Simulation summary

Calculations on Mn2IrTe6 (space group P-31m) with r2SCAN+rVV10 yield a mean Bader basin volume (Mn) of 12.5 Å³, a mean Bader basin volume (Ir) of 20.1 Å³ and a mean Bader basin volume (Te) of 31.2 Å³.
With r2SCAN, we obtain for C2Cr3Mo2 (space group C2/m) a mean Bader basin volume (Mo) of 13.7 Å³, a mean Bader basin volume (Cr) of 9.2 Å³ and a mean Bader basin volume (C) of 9.2 Å³.
With r2SCAN, we obtain for AlCu2Sr2 (space group C2/c) a mean Bader basin volume (Sr) of 21.7 Å³, a mean Bader basin volume (Cu) of 28.4 Å³ and a mean Bader basin volume (Al) of 24.2 Å³.
With r2SCAN+U, we obtain for AsCsF6Fe (space group C2) a mean Bader basin volume (Cs) of 37.7 Å³, a mean Bader basin volume (Fe) of 10.8 Å³, a mean Bader basin volume (As) of 14.1 Å³ and a mean Bader basin volume (F) of 15.9 Å³.
With r2SCAN, we obtain for KMnS3Sc (space group Cmcm) a mean Bader basin volume (K) of 21.5 Å³, a mean Bader basin volume (Mn) of 12.4 Å³, a mean Bader basin volume (Sc) of 10.3 Å³ and a mean Bader basin volume (S) of 31.4 Å³.
With r2SCAN, we obtain for CaClO4Re (space group C2/m) a mean Bader basin volume (Ca) of 12.8 Å³, a mean Bader basin volume (Re) of 12.1 Å³, a mean Bader basin volume (O) of 18.8 Å³ and a mean Bader basin volume (Cl) of 35.8 Å³.
With r2SCAN, we obtain for K2MgRh2O6 (space group R-3) a mean Bader basin volume (K) of 18.2 Å³, a mean Bader basin volume (Mg) of 4.6 Å³, a mean Bader basin volume (Rh) of 11.1 Å³ and a mean Bader basin volume (O) of 13.7 Å³.
Calculations on IrPdZn4 (space group C2/m) with r2SCAN yield a mean Bader basin volume (Ir) of 19.1 Å³, a mean Bader basin volume (Pd) of 17.3 Å³ and a mean Bader basin volume (Zn) of 11.7 Å³.
Calculations on ZrMn (space group Fd-3m) with r2SCAN yield a mean Bader basin volume (Zr) of 19.3 Å³ and a mean Bader basin volume (Mn) of 17.8 Å³.
With r2SCAN, we obtain for Ba2Au7Ga2 (space group C2/m) a mean Bader basin volume (Ba) of 27.0 Å³, a mean Bader basin volume (Au) of 26.8 Å³ and a mean Bader basin volume (Ga) of 14.5 Å³.
Calculations on Ca2LaMn2O7 (space group I4/mmm) with r2SCAN+U yield a mean Bader basin volume (Ca) of 12.0 Å³, a mean Bader basin volume (La) of 16.9 Å³, a mean Bader basin volume (Mn) of 6.7 Å³ and a mean Bader basin volume (O) of 12.5 Å³.
With r2SCAN, we obtain for CaGa4O8Sr (space group Imm2) a mean Bader basin volume (Sr) of 18.5 Å³, a mean Bader basin volume (Ca) of 11.9 Å³, a mean Bader basin volume (Ga) of 8.8 Å³ and a mean Bader basin volume (O) of 15.4 Å³.
Calculations on ordered CdTe0.2Se0.8 (space group P3m1) with r2SCAN+rVV10 yield a mean Bader basin volume (Cd) of 22.6 Å³, a mean Bader basin volume (Te) of 41.7 Å³ and a mean Bader basin volume (Se) of 35.3 Å³.
With r2SCAN, we obtain for La2Mg17 (space group P63/mmc) a mean Bader basin volume (La) of 30.9 Å³ and a mean Bader basin volume (Mg) of 17.7 Å³.
Calculations on Y3SbSe2 (space group P-3m1) with r2SCAN+rVV10 yield a mean Bader basin volume (Y) of 16.4 Å³, a mean Bader basin volume (Sb) of 39.5 Å³ and a mean Bader basin volume (Se) of 32.3 Å³.
With r2SCAN, we obtain for InMnV6 (space group Pm-3) a mean Bader basin volume (V) of 12.8 Å³, a mean Bader basin volume (Mn) of 16.2 Å³ and a mean Bader basin volume (In) of 20.2 Å³.